First-principles data

Within r²SCAN+D3(BJ), a two-dimensional structure of ZrNa2Cl6 in R-3 (4 layers) is found to have an E_vac − E_CBM of 4.26 eV.
The (010) surface of CrNbTe5 in P21/m (7.6 Å film) was studied in r²SCAN, where its E_vac − E_CBM equals 5.11 eV.
Within TM, the (010) surface of CoPTe in Pca21 (5.8 Å film) is found to have an E_vac − E_CBM of 4.39 eV.
A two-dimensional structure of In3BiSb2Te9 in Cm (2 layers) was studied in BEEF-vdW (remark: doubtful), where its E_vac − E_CBM equals 5.13 eV.
Within r²SCAN, a (100) slab of SnFr2I4 (about 9 Å thick (on the ordered crystal's own axes), with Cl for the outermost I) is found to have an E_vac − E_CBM of 3.06 eV.
The (010) surface of SnGeSeTe in Cc (12.6 Å film) was studied in N12, where its E_vac − E_CBM equals 3.82 eV.
Within PBEsol, the (100) surface of InBiSe3 in Pnma (9.8 Å film) is found to have an E_vac − E_CBM of 5.14 eV.
Within HSE06, the (11-20) surface of Bi2CaLi2Na2 in R-3m (4.9 Å film) is found to have an E_vac − E_CBM of 2.64 eV.
Within rev-vdW-DF2, a two-dimensional structure of Mo5Se9Te in Cm (2 layers) (remark: doubtful) is found to have an E_vac − E_CBM of 4.38 eV.
The (001) surface of pyrite-type PbO2 in Pa-3 (8.1 Å film) was studied in r²SCAN, where its E_vac − E_CBM equals 7.07 eV.
The (100) surface of K2CaBr4 in C2/m (12.2 Å film) was studied in GAM, where its E_vac − E_CBM equals 1.92 eV.
Within r²SCAN+D3(BJ), a sheet of InSbS in C2/m (2 layers) is found to have an E_vac − E_CBM of 3.65 eV.
Within HSE06, the (11-20) surface of ZnFrAs in P-6m2 (10.6 Å film) is found to have an E_vac − E_CBM of 2.14 eV.
A two-dimensional structure of NpSeO5 was studied in SOGGA, where its E_vac − E_CBM equals 5.43 eV.
Within r²SCAN, the (010) surface of MoYN3 in P21/m (7.3 Å film) is found to have an E_vac − E_CBM of 2.86 eV.
Within WC, neutral Se on the Sn site (next to 2 S and 2 Se) in a sheet of Sn3Se3S (28-atom cell) (remark: doubtful) is found to have an E_vac − E_CBM of 4.94 eV.
Within HSE06, the (11-20) surface of Pb2NaRbAs2 in P3m1 (6.4 Å film) is found to have an E_vac − E_CBM of 2.97 eV.
A two-dimensional structure of TeAsCl in P63mc (2 layers) was studied in LDA (remark: doubtful), where its E_vac − E_CBM equals 6.84 eV.
The (100) surface of ScSbTe in I4/mmm (4.1 Å film) was studied in HSE06, where its E_vac − E_CBM equals 3.98 eV.
The (001) surface of AgAs2 in P21/c (11.6 Å film) was studied in rev-vdW-DF2, where its E_vac − E_CBM equals 4.67 eV.
Within HISS+SOC, the (010) surface of AgBaSbSe3 in P21/m (12.7 Å film) is found to have an E_vac − E_CBM of 3.27 eV.
Within TASK, a two-dimensional structure of SiSTe in P21/c (1 layer) is found to have an E_vac − E_CBM of 2.81 eV.
Within optB88-vdW, a two-dimensional structure of PtSnSe4 in C2/m (2 layers) is found to have an E_vac − E_CBM of 4.94 eV.
Within HSE06, the (100) surface of RhInO3 in Pnma (10.8 Å film) is found to have an E_vac − E_CBM of 4.19 eV.